DFT results

β-TaLi3O4, uniaxial strain ∥ [100]: -1% by HSE06 => d_max from Li to its first coordination shell 2.238 Å, mean transverse normal strain 0.337 %
CdLi2SiS2Se2 (space group Cc), (001) in-plane biaxial strain of -1.5% by r2SCAN => d_max from Li to its first coordination shell 2.520 Å, lattice strain Δd/d0 of the (001) planes 0.980 %